DFT results

Q: What does r2SCAN+rVV10 give for the reaction SiF4(g) → SiF3* + F* (dissociative adsorption) at the two atoms of one dimer (bare Si and bare Si) on otherwise Cl-covered Si(001)-2×1 (2.36 nm² cell)?
A: The Δμ⊥ per cell (TS minus unreacted surface, positive toward vacuum) is -0.10 e Å, the TS partial charge on the reacting F atom (Hirshfeld partitioning) is -0.07 e and the change in the cell's outward dipole (with the products adsorbed, from the surface before the step) is -0.17 e Å.

Task: estimate the r2SCAN+rVV10 result for the etch step (*O)3TiF + HF(g) → (*O)2TiF2···*OH (HF adding across the Ti-O back bond; Ti in place of the reacting Si atom) on α-cristobalite SiO2(101) surface with 4.9 single silanols/nm² (1.63 nm² cell).
Answer: Δμz per cell (surface with adsorbed products − initial surface, z pointing out of the surface) -0.14 e Å

Q: What does r2SCAN+rVV10 give for the etch step (*Ge)2(*GeH)Si(OH) + H2O(g) + H2O(g) → (*Ge)(*GeH)Si(OH)2 + *GeH + H2O(g) (H2O breaking the Si-Ge back bond, with a second H2O as the proton's relay) on Si0.5Ge0.5(100)-(2×1), with one H on each dimer atom (at the Si that starts bonded to O at 1.66, Ge at 2.39, Ge at 2.39 and Ge at 2.46 Å, whose 2.39 Å bond breaks, 1.22 nm² cell) (remark: one random arrangement of the alloy)?
A: The Δμ⊥ per cell (initial surface → TS, outward positive) is 0.24 e Å, the Hirshfeld charge at the saddle point on the Ge atom taking part in the reaction is -0.07 e, the Hirshfeld charge at the saddle point on the Si atom taking part in the reaction is 0.29 e and the change in supercell dipole along the outward surface normal, from the pre-reaction surface to the post-reaction surface free of gaseous products is -0.01 e Å.

Q: What does r2SCAN+rVV10 give for the etch step *NH + HF(g) → F (on 1 Si) + *NH-H (HF splitting its H-F bond; once the site has reacted with 1 HF) on bare β-Si3N4(10-10) (1.32 nm² cell) (remark: the surface is metastable, as it has a lower form)?
A: The Δμz per cell (surface with adsorbed products − initial surface, z pointing out of the surface) is -0.07 e Å.

Task: estimate the r2SCAN+rVV10 result for the etch step F2(g) → F (on a further Ge and a further Ge) + F (on the site's neighbour Ge), with the surface's Ge-Ge parted (the first reaction of F2 near the Ge-Ge dimer bond of (*Ge)2(*GeF)GeF) on Ge(100)-2×1 with the dangling bond of every dimer atom saturated by one F (1.28 nm² cell).
Answer: Δμz per cell (surface with adsorbed products − initial surface, z pointing out of the surface) -0.04 e Å